First-principles data

diffusion of the pair of substitutional W and a vacancy on Ni sites along the Σ3 (112)[1-10] symmetric tilt grain boundary in CsCl-type NiAl by RPBE (remark: not checked against measurements) -> defect segregation energy with respect to bulk NiAl (negative = bound) -0.44 eV